When the reaction O-Ge(OEt)3* + H2O → O-Ge(OH)(OEt)2* + EtOH (co-reactant's ligand exchange; following O-H* + Ge(OEt)4 → O-Ge(OEt)3* + EtOH; the grafted Ge is bonded to one O of the surface) on OH-terminated α-cristobalite SiO2(101) with 4.9 OH nm⁻² as single silanols (in-plane supercell area of 1.63 nm²) is calculated with HSE06-D3(BJ)//r²SCAN+rVV10 (remark: r2SCAN+rVV10 missed its lab check on barriers; a higher saddle may lie on the way), the E(TS) − E(adsorbed reactants) is 1.02 eV, the E_TS relative to the separated reactants is 0.27 eV, the ΔE‡_rev (adsorbed products → TS) is 0.78 eV and the overall barrier height including desorption, max(E_j − E_i) over all states i and later states j is 1.08 eV.